First-principles data

hybrid DFT (HSE06) predicts that vanadium (V, which isn't a vacancy) on Al's site in α-Al2O3 (space group R-3c) (charge +1, spin 1/2, about C1 symmetry, nucleus: O with 1 V at 1.80 Å and 3 Al at 1.91 to 2.07 Å, 1.8 Å from the atom with the most spin) has a ¹⁷O hyperfine coupling (Axx + Ayy + Azz)/3 of 5.39 MHz, an anisotropic part b of the ¹⁷O hyperfine interaction (A∥ = a_iso + 2b) of 1.03 MHz, an eQV_zz/h at the ¹⁷O nucleus of 1.80 MHz, a η_EFG of 0.75, a Voronoi atomic spin population ρ of -0.025 electrons and an atomic s spin population ρs (PAW sphere) of -0.001 electrons.
hybrid DFT (HSE06) gives a Ti–Lu defect pair (Ti(Hf)–Lu(Hf)) in baddeleyite-type hafnia (charge +1, spin 1, about C1 symmetry, nucleus: O with 1 Ti at 1.82 Å, 1 Hf at 2.20 Å and 1 Lu at 2.26 Å, 2.59 Å from the atom with the most spin) a ¹⁷O hyperfine coupling (Axx + Ayy + Azz)/3 of -6.86 MHz, an anisotropic part b of the ¹⁷O hyperfine interaction (A∥ = a_iso + 2b) of -7.04 MHz, an eQV_zz/h at the ¹⁷O nucleus of -1.86 MHz, a η_EFG of 0.79, a Voronoi atomic spin population ρ of 0.085 electrons and an atomic s spin population ρs (PAW sphere) of 0.002 electrons.
hybrid DFT (HSE06) gives a Na–N defect pair (Na(Mg)–N(O)) in rock-salt magnesia (charge +3, spin 1/2, about C1 symmetry, nucleus: O with 1 N at 1.36 Å, 3 Mg at 2.12 to 2.34 Å and 1 Na at 2.21 Å, 1.36 Å from the atom with the most spin) a ¹⁷O hyperfine coupling (Axx + Ayy + Azz)/3 of -18.5 MHz, an anisotropic part b of the ¹⁷O hyperfine interaction (A∥ = a_iso + 2b) of -31.0 MHz, an eQV_zz/h at the ¹⁷O nucleus of -13.2 MHz, a η_EFG of 0.42, a Voronoi atomic spin population ρ of 0.166 electrons and an atomic s spin population ρs (PAW sphere) of 0.003 electrons.
r2SCAN on HSE06 geometries gives a S–O defect pair (S(N)–O(N)) in zinc-blende boron nitride (charge +1, spin 1/2, about Cs symmetry, nucleus: O with 3 B at 1.54 to 1.55 Å, part of the defect, 2.11 Å from the atom with the most spin) (remark: this charge is never the stable one; in a test radical the isotropic part was over 25% off the all-electron value) a ¹⁷O hyperfine coupling (Axx + Ayy + Azz)/3 of -200 MHz and an anisotropic part b of the ¹⁷O hyperfine interaction (A∥ = a_iso + 2b) of -9.51 MHz.
hybrid DFT (HSE06) predicts that an Y–Y defect pair (Y(Ge)–Y(Ge)) in hexagonal germania (charge -1, spin 1/2, about C1 symmetry, nucleus: O with 2 Ge at 1.73 to 1.80 Å, 2.53 Å from the atom with the most spin) (remark: this charge is never the stable one) has a ¹⁷O hyperfine coupling (Axx + Ayy + Azz)/3 of 4.34 MHz, an anisotropic part b of the ¹⁷O hyperfine interaction (A∥ = a_iso + 2b) of -8.84 MHz, an eQV_zz/h at the ¹⁷O nucleus of -7.40 MHz, a η_EFG of 0.57, a Voronoi atomic spin population ρ of 0.044 electrons and a site-projected net spin of p character (PAW sphere) of 0.041 electrons.
r2SCAN on HSE06 geometries predicts that a Zr–Zr defect pair (Zr(Si)–Zr(Si)) in α-quartz silicon dioxide (charge -1, spin 1/2, about C1 symmetry, nucleus: O with 1 Si at 1.58 Å and 1 Zr at 1.97 Å, 3.69 Å from the atom with the most spin) (remark: a lower, rearranged state exists; in a test radical the isotropic part was over 25% off the all-electron value) has a ¹⁷O hyperfine coupling (Axx + Ayy + Azz)/3 of -25.1 MHz and an anisotropic part b of the ¹⁷O hyperfine interaction (A∥ = a_iso + 2b) of -3.48 MHz.
PBEsol on HSE06 geometries gives Al on Ti's site next to F on O's site in rutile TiO2 (space group P42/mnm) (charge +1, spin 1/2, about C1 symmetry, nucleus: O with 2 Ti at 1.90 to 1.99 Å and 1 Al at 1.92 Å, 2.67 Å from the atom with the most spin) a ¹⁷O hyperfine coupling (Axx + Ayy + Azz)/3 of -2.69 MHz, an anisotropic part b of the ¹⁷O hyperfine interaction (A∥ = a_iso + 2b) of -5.53 MHz and a Voronoi atomic spin population ρ of 0.034 electrons.
hybrid DFT (HSE06) gives an O–Hf defect pair (Oᵢ–Hf(La)) in hexagonal lanthana (space group P3̄m1) (charge +2, spin 1/2, about C1 symmetry, nucleus: O with 1 O at 2.43 Å and 5 La at 2.65 to 2.77 Å, with the most spin) a ¹⁷O hyperfine coupling (Axx + Ayy + Azz)/3 of -59.6 MHz, an anisotropic part b of the ¹⁷O hyperfine interaction (A∥ = a_iso + 2b) of -107 MHz, an eQV_zz/h at the ¹⁷O nucleus of -12.4 MHz, a η_EFG of 0.04, a Voronoi atomic spin population ρ of 0.720 electrons and an atomic s spin population ρs (PAW sphere) of 0.013 electrons.
PBEsol on HSE06 geometries gives a Si–Ca defect pair (Si(Y)–Ca(Y)) in C-type yttria (charge -1, spin 1/2, on the Y site with 6 O at a mean 2.28 Å and the Y site with 6 O at a mean 2.28 Å, about C1 symmetry, nucleus: O with 4 Y at 2.21 to 2.30 Å, 4.18 Å from the atom with the most spin) (remark: this charge is never the stable one) a ¹⁷O hyperfine coupling (Axx + Ayy + Azz)/3 of -12.7 MHz, an anisotropic part b of the ¹⁷O hyperfine interaction (A∥ = a_iso + 2b) of -2.14 MHz and a Voronoi atomic spin population ρ of 0.053 electrons.
DD-PBE0 on HSE06 geometries gives a Zn–C defect pair (Zn(Ga)–C(O)) in monoclinic gallium(III) oxide (charge 0, spin 1/2, on the Ga site with 4 O at a mean 1.84 Å and the O site with 3 Ga at a mean 1.87 Å, about C1 symmetry, nucleus: O with 1 C at 1.46 Å and 2 Ga at 2.00 Å, 1.46 Å from the atom with the most spin) a ¹⁷O hyperfine coupling (Axx + Ayy + Azz)/3 of -8.33 MHz, an anisotropic part b of the ¹⁷O hyperfine interaction (A∥ = a_iso + 2b) of -11.0 MHz, an eQV_zz/h at the ¹⁷O nucleus of -7.05 MHz and a Voronoi atomic spin population ρ of 0.061 electrons.
r2SCAN on HSE06 geometries predicts that an Os-for-Ti substitution in antiferrodistortive STO (charge -1, spin 1/2, about C4h symmetry, nucleus: O with 2 Ti at 1.92 to 1.99 Å and 2 Sr at 2.66 to 2.71 Å, 4.4 Å from the atom with the most spin, mean of 8 alike) (remark: some of the distortion may be the host's own; in a test radical the isotropic part was over 25% off the all-electron value) has a ¹⁷O hyperfine coupling (Axx + Ayy + Azz)/3 of -0.30 MHz and an anisotropic part b of the ¹⁷O hyperfine interaction (A∥ = a_iso + 2b) of -0.19 MHz.
DD-PBE0 on HSE06 geometries gives Mg on Zr's site next to a vacancy of O in monoclinic ZrO2 (space group P21/c) (charge +1, spin 1/2, on the O site with 3 Zr at a mean 2.09 Å, about C1 symmetry, nucleus: O with 1 Mg at 2.19 Å and 2 Zr at 2.21 to 2.31 Å, with the most spin) (remark: this charge is never the stable one) a ¹⁷O hyperfine coupling (Axx + Ayy + Azz)/3 of -40.6 MHz, an anisotropic part b of the ¹⁷O hyperfine interaction (A∥ = a_iso + 2b) of -122 MHz, an eQV_zz/h at the ¹⁷O nucleus of -14.0 MHz and a Voronoi atomic spin population ρ of 0.820 electrons.
hybrid DFT (HSE06) gives a Sb–Ga defect pair (Sb(Sn)–Ga(Sn)) in rutile stannic oxide (space group P4₂/mnm) (charge +1, spin 1/2, about Cs symmetry, nucleus: O with 1 Ga at 2.16 Å and 2 Sn at 2.18 to 2.21 Å, with the most spin) a ¹⁷O hyperfine coupling (Axx + Ayy + Azz)/3 of -53.0 MHz, an anisotropic part b of the ¹⁷O hyperfine interaction (A∥ = a_iso + 2b) of -132 MHz, an eQV_zz/h at the ¹⁷O nucleus of -13.3 MHz, a η_EFG of 0.16, a Voronoi atomic spin population ρ of 0.901 electrons and an atomic s spin population ρs (PAW sphere) of 0.013 electrons.
r2SCAN on HSE06 geometries predicts that a Ta–Al defect pair (Ta(Hf)–Al(Hf)) in ordered Hf₀.₅Zr₀.₅O₂ (space group Pc) (polar orthorhombic phase, Hf and Zr in alternate (001) planes, charge +1, spin 1/2, about C1 symmetry, nucleus: O with 1 Al at 1.95 Å, 1 Zr at 2.37 Å and 1 Hf at 2.47 Å, with the most spin) (remark: in a test radical the isotropic part was over 25% off the all-electron value) has a ¹⁷O hyperfine coupling (Axx + Ayy + Azz)/3 of -90.5 MHz and an anisotropic part b of the ¹⁷O hyperfine interaction (A∥ = a_iso + 2b) of -110 MHz.
DD-PBE0 on HSE06 geometries predicts that a La–Al defect pair (La(Hf)–Al(Si)) in zircon-type hafnium orthosilicate (charge -1, spin 1/2, about C1 symmetry, nucleus: O with 1 Al at 1.75 Å and 2 Hf at 2.05 to 2.80 Å, with the most spin) has a ¹⁷O hyperfine coupling (Axx + Ayy + Azz)/3 of -42.9 MHz, an anisotropic part b of the ¹⁷O hyperfine interaction (A∥ = a_iso + 2b) of -114 MHz, an eQV_zz/h at the ¹⁷O nucleus of -13.5 MHz and a Voronoi atomic spin population ρ of 0.728 electrons.
r2SCAN on HSE06 geometries gives an O–C defect pair (O(C)–C(Si)) in 4H-silicon carbide (4H polytype, charge +1, spin 1/2, on the hexagonal site of C and the quasi-cubic site of Si, about Cs symmetry, nucleus: O with 3 Si at 1.83 Å, part of the defect, 2.79 Å from the atom with the most spin) (remark: in a test radical the isotropic part was over 25% off the all-electron value) a ¹⁷O hyperfine coupling (Axx + Ayy + Azz)/3 of -35.2 MHz and an anisotropic part b of the ¹⁷O hyperfine interaction (A∥ = a_iso + 2b) of -1.54 MHz.
DD-PBE0 on HSE06 geometries predicts that an O–Ga defect pair (Oᵢ–Ga(In)) in bixbyite indium(III) oxide (charge +1, spin 1/2, on the In site with 6 O at a mean 2.19 Å, about C1 symmetry, nucleus: O with 1 Ga at 1.96 Å and 3 In at 2.18 to 2.29 Å, 2.57 Å from the atom with the most spin) has a ¹⁷O hyperfine coupling (Axx + Ayy + Azz)/3 of -5.18 MHz, an anisotropic part b of the ¹⁷O hyperfine interaction (A∥ = a_iso + 2b) of -4.67 MHz and a Voronoi atomic spin population ρ of 0.025 electrons.
hybrid DFT (HSE06) gives a F–Ag defect pair (F(O)–Ag(Zn)) in wurtzite zinc(II) oxide (space group P6₃mc) (charge +1, spin 1/2, about Cs symmetry, nucleus: O with 3 Zn at 1.94 to 1.99 Å and 1 Ag at 2.05 Å, 2.05 Å from the atom with the most spin, mean of 2 alike) a ¹⁷O hyperfine coupling (Axx + Ayy + Azz)/3 of -19.3 MHz, an anisotropic part b of the ¹⁷O hyperfine interaction (A∥ = a_iso + 2b) of -23.3 MHz, an eQV_zz/h at the ¹⁷O nucleus of -2.06 MHz, a η_EFG of 0.38, a Voronoi atomic spin population ρ of 0.137 electrons and an atomic s spin population ρs (PAW sphere) of 0.003 electrons.
r2SCAN on HSE06 geometries predicts that B on Si's site next to C on N's site in Si2N2O (space group Cmc21) (charge -1, spin 1/2, about C1 symmetry, nucleus: O with 2 Si at 1.62 to 1.64 Å, 2.8 Å from the atom with the most spin) (remark: in a test radical the isotropic part was over 25% off the all-electron value) has a ¹⁷O hyperfine coupling (Axx + Ayy + Azz)/3 of -23.1 MHz and an anisotropic part b of the ¹⁷O hyperfine interaction (A∥ = a_iso + 2b) of -3.14 MHz.